* adsorbate-free Si(001)-(2×1), neutral Te atom on Si's site, 2.36 nm² cell: r2SCAN+rVV10 (remark: this method missed its lab check; a structure isn't fully relaxed; includes a rearrangement of the surface; may include the trapping of the dopant's carrier) segregation energy to the first (top) atomic layer from the 9th (negative = energetically favored) -3.42 eV, energy of the atom in the third layer under a dimer row relative to the ninth layer -0.91 eV, E_seg(9→4), site below a dimer row, negative = favourable -1.56 eV
* Br-terminated Si(001)-(2×1), neutral In atom on Si's site, 2.36 nm² cell: r2SCAN+rVV10 (remark: this method missed its lab check) segregation energy to the first (top) atomic layer from the 9th (negative = energetically favored) -0.72 eV, segregation energy to the 2nd atomic layer from the 9th (negative = energetically favored) -0.18 eV, ΔE_seg (L9 → L3, trough site between dimer rows), <0 favourable -0.31 eV, energy of the atom in the third layer under a dimer row relative to the ninth layer 0.07 eV, segregation energy from the ninth to the fourth atomic layer (between the dimer rows), negative if favourable -0.25 eV, E_seg(9→4), site below a dimer row, negative = favourable 0.14 eV
* 2×1-reconstructed, hydrogen-passivated silicon (001) surface under −3.0% epitaxial strain, neutral Bi atom on Si's site, 2.22 nm² cell: RPBE//r2SCAN+rVV10 (remark: r2SCAN+rVV10 missed its lab check; a state is metallic, and so sensitive to the k-mesh; the dopant has lost some of that site's bonds) segregation energy from the ninth atomic layer to the top atomic layer (negative if favourable) -0.26 eV
* clean Si(001)-2×1, strained by +1.5% in its plane, neutral Al atom on Si's site, 2.44 nm² cell: rev-vdW-DF2//r2SCAN+rVV10 (remark: r2SCAN+rVV10 missed its lab check; a bare dimer is flat rather than buckled in some state; may include the trapping of the dopant's carrier; on this stretched face a flat dimer may be lower) segregation energy to the first (top) atomic layer from the 9th (negative = energetically favored) -1.08 eV, segregation energy to the 2nd atomic layer from the 9th (negative = energetically favored) -0.59 eV, ΔE_seg (L9 → L3, trough site between dimer rows), <0 favourable -0.32 eV, energy of the atom in the third layer under a dimer row relative to the ninth layer -0.66 eV, segregation energy from the ninth to the fourth atomic layer (between the dimer rows), negative if favourable -0.26 eV, E_seg(9→6), negative = favourable -0.05 eV